We ran DFT-LDA on tetragonal Pt2CuSn (I4/mmm, #139) and found that its volume is 14.9 Å³/atom.

We ran DFT (r2SCAN) on Fe2CoAl4 (C2/m) and found that its volume is 13.6 Å³/atom.

We ran r²SCAN (on a learned potential's structures, which DFT didn't relax again where its forces were small, with any size correction from that potential's own relaxations) on monoclinic LaAlGe2O7 (P21/c, #14) and found that its migration barrier for interstitial Cu along the easiest path is 0.885 eV.

We ran DD-r²SCANH with spin-orbit coupling on tetragonal RbK3Li12Si4O16 (I4/m, #87) and found that its excess of the least direct gap over the band gap by DD-r2SCANH is 0.14 eV.

When eulytite-type Bi4Ge3O12 is calculated with hybrid DFT (HSE06), the magnetic moment is 0.00 μB/atom.

We ran HSE06+D3 on Ge2As2Te5 (P-3m1) and found that its calculated band gap is 0.21 eV.

We ran DFT (r2SCAN) on BaCN2 (R-3c) and found that its volume is 20.0 Å³/atom.

When cubic NbIn15As16 (I-43m, #217) is calculated with r²SCAN+rVV10 (remark: the magnetic order is undecided), the largest atomic moment is 1.11 μB, the magnetisation is 0.03 T and the lead of parallel spins over the best other order is 0.0 meV per magnetic atom.

We ran a hydrogen-like model (on r²SCAN+rVV10's band mass) on a substitutional Cl impurity at the Te site (Cl_{Te}) in NiAs-type MgTe (remark: a hydrogen-like estimate) and found that its defect's donor level, below the conduction-band bottom is 0.01 eV and its defect's deepest level, from the nearer band edge is 0.01 eV.

When a (221)-oriented α′-Ag3In surface is calculated with DFT (r2SCAN), the surface energy is 0.83 J/m2.

We ran r²SCAN+rVV10 on MgZnO2 (P3m1) and found that its density is 4.31 g/cm³, its energy above competing phases is 65 meV/atom and its cohesive energy is 4.58 eV/atom.

When a neutral Se monovacancy (V_{Se}) in orthorhombic Cs2HfSe3 (Cmcm, #63) (Se-rich conditions) is calculated with r²SCAN+rVV10, the formation energy is 4.24 eV.

We ran r²SCAN+U on interstitial Cu in La9Ni5O19 (Fmm2) and found that its volume that one added Cu atom takes up is 6.6 Å³ and its change of the cell's net moment with one Cu atom added is 0.33 μB.

When triclinic Ca7AlMo8O32 (P1, #1) is calculated with DFT (r2SCAN), the largest atomic moment is 0.37 μB, the magnetisation is 0.00 T and the lead of parallel spins over the best other order is -3 meV per magnetic atom.

When orthorhombic CoPSe (Pbca, #61) is calculated with r²SCAN+rVV10, the density is 6.41 g/cm³, the energy above competing phases is -54 meV/atom and the cohesive energy is 4.25 eV/atom. When it is measured, the density is 6.39 g/cm³ (pararammelsbergite type, 298 K, X-ray density).

When a (0001)-oriented rhombohedral Li12Cd6In surface (R-3, #148) is calculated with RPBE, the adsorption energy of H by RPBE is -0.35 eV, the adsorption energy of OH by RPBE is -1.91 eV and the adsorption energy of H less that of OH by RPBE is 1.55 eV.

When double perovskite Ba2ZnWO6 is calculated with r²SCAN+U, the magnetic moment is 0.00 μB/atom.

When trigonal Ba5V5O14 (P-3m1, #164) is calculated with r²SCAN+U, the calculated least direct gap is 0.41 eV.

We ran r²SCAN+rVV10 on orthorhombic AgCdInSe3 (C2221, #20) and found that its magnetic moment is 0.00 μB/atom.

We ran hybrid DFT (HSE06) on SrGaP (Pnma) and found that its volume is 24.3 Å³/atom.

When Ca3PbSe4 (Pmmm) is calculated with DFT (r2SCAN), the calculated least direct gap is 2.38 eV.

We ran r²SCAN+D4 on orthorhombic Bi2SiO5 (Cmc21, #36) and found that its formation energy is -2.04 eV/atom.

We ran PBE0 on trigonal SrMg2(PO4)2 (P-3, #147) and found that its calculated band gap is 7.44 eV.

We ran DFT (r2SCAN) on tetragonal Gd2Cu2Tl (P4/mbm, #127) and found that its formation energy is -0.31 eV/atom.